Computed values

Calculations on a loss peak (mostly the scissor of NH2 bonded to Si; the higher in wavenumber of 2 such) in the infrared difference spectrum (after less before, reacting groups only, field normal to the surface, 20 cm-1 line width) of the step N-H* + Hf(NEtMe)4 → N-Hf(NEtMe)3* + HNEtMe on α-cristobalite SiO2(101) with 4.9 NH2 per nm² (1.6 nm² cell) with r2SCAN+rVV10 (remark: such values missed their lab check in r2SCAN+rVV10; one of several forms of this termination; the product may have lower forms) yield a harmonic wavenumber of 1594 cm-1.
Calculations on the band of the bend of OH bonded to Ga and In (the 2nd highest in wavenumber of 3 such; one mode per cell) on a-InGaZnO₄ terminated by OH at an areal density of 6.9 nm⁻² (1.2 nm² per periodic cell) with DFT (PBEsol) (remark: such values missed their lab check in r2SCAN+rVV10; one small patch, and a learned potential made the glass) yield a harmonic wavenumber of 923 cm-1.
With DFT (PBEsol), we obtain for the band of the antisymmetric N-H stretch of hydrogen-bonded NH2 bonded to Si (one mode per cell) at the reacting site before the step N-MoF5* + NH3 → N-MoF4(NH2)* + HF (earlier: MoF6 binds at N-H and loses F as HF; one surface proton had also moved) on β-Si₃N₄(0001) with surface densities of 6.0 nm⁻² for NH₂ and 6.0 nm⁻² for NH (1.5 nm² per periodic cell) (remark: such values missed their lab check in r2SCAN+rVV10) a harmonic wavenumber of 3474 cm-1.
With DFT (PBEsol), we obtain for the band of the Ge-H stretch of GeH bonded to three Ge (one mode per cell) at the reacting site before the step SiH4(g) → SiH3* + H* (at two bonded surface atoms (bare Ge and bare Ge)) on otherwise H-covered Ge(110) (1.4 nm² cell) a harmonic wavenumber of 1958 cm-1.
Calculations on the band of the wag of CH2 bonded to two C (one mode per cell) at the reacting site after the step Si-H* + Si(nPr)Cl3 → Si-Si(nPr)Cl2* + HCl on (2×1)-reconstructed Si(100) surface with each dimer atom capped by a single H (1.2 nm² per periodic cell) with r2SCAN+rVV10 (remark: the product may have lower forms) yield a harmonic wavenumber of 1351 cm-1.
Calculations on the (V_O + Hᵢ) complex in monoclinic HfO₂ (charge -1, at a 4-fold site of O, C1 symmetry, local vibrational mode: the 2nd highest of 3) with RPBE at r2SCAN's lattice yield a harmonic wavenumber of 1142 cm-1.
Calculations on the band of the O-H stretch of hydrogen-bonded OH bonded to two Al (the 2nd highest in wavenumber of 3 such; one mode per cell) at the reacting site after the step O-H* + SiMe3Cl → O-SiMe3* + HCl on α-Al₂O₃(0001) (hydroxylated, bridging OH: 15.3 nm⁻²) (1.4 nm² per periodic cell) with rev-vdW-DF2 (remark: such values missed their lab check in r2SCAN+rVV10; the product may have lower forms) yield a harmonic wavenumber of 3617 cm-1.
With ωB97X-D3(BJ), we obtain for gaseous VH3⁺ (quartet, rearranged, cation of: vanadium trihydride) a harmonic wavenumber (mode 1 of 6 in ascending order) of 391 cm-1, a harmonic wavenumber (mode 2 of 6 in ascending order) of 392 cm-1, a harmonic wavenumber (mode 3 of 6 in ascending order) of 666 cm-1, a harmonic wavenumber (mode 4 of 6 in ascending order) of 1049 cm-1, a harmonic wavenumber (mode 5 of 6 in ascending order) of 1855 cm-1 and a harmonic wavenumber (mode 6 of 6 in ascending order) of 4080 cm-1.
Calculations on interstitial H in wurtzite GaN (P63mc) (charge +1, C3v symmetry, local vibrational mode: the highest of 2, mainly a stretch of N-H) with RPBE at r2SCAN's lattice yield a harmonic wavenumber of 3537 cm-1.
Calculations on the (V_Hf + Hᵢ) complex in ordered Hf₀.₅Zr₀.₅O₂ (Pc, No. 7) (polar orthorhombic phase, Hf and Zr in alternate (001) planes, charge -3, C1 symmetry, local vibrational mode: the 2nd highest of 2, a bend or wag of H across its bond to O) with PBEsol at r2SCAN's lattice yield a harmonic wavenumber of 811 cm-1.